First-principles data

According to ωB97M-V/C-PCM//B3LYP-D4, the reaction in which H2O2 oxidises the Ge–Ge bond of the germanium model fragment Ge(OH)2F-GeH3 in an aqueous medium (with 3 more explicit water molecules and 1 mol dm⁻³ etchant, oxidation in more than one step, not the most favourable route found) (remark: this method missed its lab check; ωB97M-V's barriers for Ge and SiGe are far above those from measured etch rates) has a Gibbs energy barrier at 25 °C (largest rise from the reactants or any minimum reached first) of 112.6 kJ/mol.

At the r2SCAN level, a Ga atom (bonded to 3 O and 1 H; to 4 O without the defect; 1.65 Å from the defect) at an O vacancy holding one H (charge +1; as H on metal; the missing O was bonded to 3 Ga and 1 Zn; nearest metals Ga at 1.7 Å, Ga at 2.1 Å, Ga at 2.3 Å, Zn at 2.8 Å and Ga at 3.5 Å) in amorphous Ga-Zn oxide (Ga:Zn = 5:1) (remark: such values missed their lab check; a learned potential made the glass; the sign means little, as η is near 1) shows a quadrupole coupling C_Q of ⁷¹Ga of 36.8 MHz and a field-gradient asymmetry η of 0.92.

According to HSE06 on r2SCAN geometries, an H atom (neighbours Ga at 1.70 Å (which has 4 O), Zn at 1.77 Å (3 O); nearest O at 2.57 and 2.57 Å) at interstitial H (charge -1; as H on metal; nearest metals Ga at 1.7 Å, Zn at 1.8 Å, Ga at 2.7 Å, Ga at 3.1 Å and In at 3.2 Å) in amorphous In-Ga-Zn oxide (In:Ga:Zn = 2:3:1) (remark: such values missed their lab check, which had only other elements; a learned potential made the glass; usually not the lowest form at this charge) has a quadrupole coupling C_Q of ²H of 0.067 MHz and a field-gradient asymmetry η of 0.15.

At the r2SCAN molecular dynamics level, the recoil ejection of I from the surface of H-capped Si(111) (one H per first-layer Si) functionalized with 7.8 I per nm² by displacement of H (PKA: outermost I with 1 I–Si bond to the surface, direction: outward normal, cell: 1.15 nm², temperature: 0 K) (remark: this method missed its lab check on differences between elements' cohesive energies; from the kinematics of one elastic head-on hit from behind, so not a sputtering threshold) shows a minimum He ion energy to give the threshold recoil of 26.8 eV, a minimum Ne ion energy to give the threshold recoil of 6.72 eV, a minimum Ar ion energy to give the threshold recoil of 4.37 eV, a minimum Kr ion energy to give the threshold recoil of 3.32 eV, a minimum Xe ion energy to give the threshold recoil of 3.18 eV and a minimum electron energy to give the threshold recoil of 159 keV.